monoclinic zirconia, pair made of a substitutional silicon impurity at the zirconium site and a vacancy on the oxygen sublattice, charge -1, spin 1/2, on the O site with 3 Zr at a mean 2.09 Å, about C1 symmetry, nucleus: Zr with 6 O at 2.03 to 2.20 Å, 3.45 Å from the atom with the most spin by HSE06 hybrid DFT (remark: the isotropic part lacks core polarization) -> ⁹¹Zr dipolar hyperfine term T (A∥ = a_iso + 2T) -2.17 MHz